tetragonal tantalum tetratelluride (space group P4/mcc, no. 124), Nb<sub>Ta</sub>, site fraction 1/8 by PBEsol+DMFT => highest long-lived on-site d-electron moment in the paramagnetic (PM) phase 0.087 Bohr magnetons, max. instantaneous d moment 1.723 Bohr magnetons
orthorhombic VCoNi<sub>2</sub>Si<sub>5</sub>(010) (space group Imm2, no. 44), t<sub>film</sub> = 3.8 Å by DFT (LDA) => electron affinity (EA) 4.69 eV